Calculated properties

formula, symmetry, case, theory, remark, result
CoAl3, P4/mmm, "Au substituting for Co, 1 in 8", r2SCAN, -, a-axis length 2.745 Å; lattice constant c 7.458 Å; ⟨d⟩ from the doped site to its 12 NNs 2.650 Å; volume change per atom 1.911 %
GeBiScTe4, -, sheet, LDA, doubtful, electron affinity 5.0 eV
iron monoxide, P4₂/mmc, "(101) slab, 4.9 Å thick film", PBE, not the ground state, mean nearest-neighbour distance 1.883 Å; slab thickness d between the centres of the outermost atoms 3.789 Å; shortest interatomic distance 1.857 Å
ordered CdS₀.₅Se₀.₅, R3̄m, "(112̄0) slab, 6.0 Å thick film", LDA, -, work function 5.4 eV